Compound & System & Theory & Remark & log10 of the uptake rate on TiN(100) over that on Si$_{3}$N$_{4}$ at 150 °C & log10 of the uptake rate on TiN(100) over that on Si$_{3}$N$_{4}$ at 250 °C & log10 of the uptake rate on TiN(100) over that on Si$_{3}$N$_{4}$ at 350 °C \\
\hline
clean (100) face of TiN versus amorphous Si$_{3}$N$_{4}$ carrying 4.3 NH$_{2}$ and 4.3 NH groups per square nanometer & initial uptake of bis(ethylcyclopentadienyl)ruthenium after the inhibitor benzotriazole (100 Pa; a layer with a one-molecule gap in each cell wherever it stays), precursor at 10 Pa & transition-state theory on rev-vdW-DF2//r2SCAN+rVV10 (no better than guessing on published processes) & this method missed its lab check on sticking probabilities; first steps on ideal surfaces, not a film's selectivity; one patch of a glass that a learned potential made; the slab has a lower form; this approach missed its lab check on selectivity; uptake on TiN(100) may be too low & -14.4 & -11.5 & -9.6 \\